Compound	Space group	System	Functional	Change in total cell magnetization due to one vacancy [Bohr magnetons]
Sr₂La₂Cu₃O₁₀	I4/mmm	neutral oxygen vacancy defect (Vac(O))	DFT (r2SCAN)	0.00
Zr₁₅WO₉N₁₆	P1	neutral nitrogen vacancy defect (Vac(N))	DFT (r2SCAN)	1
TlSr₂NbO₆	P2₁/c	neutral oxygen vacancy defect (Vac(O))	DFT (PBEsol)	0.00
NaSr₃AlAs₂Se₂	P2/m	neutral selenium vacancy defect (Vac(Se))	r2SCAN+rVV10	0.00
Li₃VO₄ (lithium orthovanadate)	Pmn2₁	neutral vanadium vacancy defect (Va(V))	DFT (r2SCAN)	1
W4Al3B4	Immm	neutral Al vacancy	DFT (r2SCAN)	0.00
Mg2HfTiO6	R3	neutral O vacancy	r2SCAN+U	2
ScHf₅N₄	C2/m	neutral nitrogen vacancy defect (Vac(N))	DFT (r2SCAN)	0.00
Sr₄SnSe₂S₃	Imm2	neutral selenium vacancy defect (Vac(Se))	DFT (r2SCAN)	0.00
Ba4LaSbSe4	I4/m	neutral Se vacancy	r2SCAN+rVV10	1.01
TaPd2Cu	Pmmn	neutral Pd vacancy	DFT (r2SCAN)	0.00
BaZn₂B₃As₂N₃	P321	neutral nitrogen vacancy defect (Vac(N))	DFT (r2SCAN)	1
sulvanite Cu₃NbTe₄	-	neutral copper vacancy defect (Vac(Cu))	r2SCAN+rVV10	0.00
FeIr₂	Immm	neutral iron vacancy defect (Vac(Fe))	DFT (r2SCAN)	-2.06
Zn₃OH₂(OH)₂	Imm2	neutral zinc vacancy defect (Vac(Zn))	DFT (r2SCAN)	0.00
FePd₆	C2/m	neutral iron vacancy defect (Vac(Fe))	DFT (r2SCAN)	-3.04